Calculated properties

Compound & Theory & Remark & D(0 K) [eV] \\
\hline
bond cleavage in the gas-phase Nb(SH) anion yielding neutral Nb and the SH anion & ωB97M-V//ωB97X-D3(BJ) & not checked against measurements; a ground state's spin is unsure & 2.18 \\
NH₂ neutral loss (Sn(NH₂)₂⁻ → Sn(NH₂)⁻, gas phase) & ωB97M-V//ωB97X-D3(BJ) & not checked against measurements & 2.77 \\